First-principles data

RhFeSe₂ (P-4m2), Te substituting for Se (Te_Se), x_Te = 6.25% / r2SCAN+D3(BJ) / density of states within about 0.4 eV of the Fermi level: 0.798 states/eV per atom / spin polarisation near the Fermi level: 13.22 % / largest spin moment on one atom: 3.155 μB
Nb5BSi3 (P63/mcm) / DFT (PBEsol) / density of states within about 0.4 eV of the Fermi level: 0.453 states/eV per atom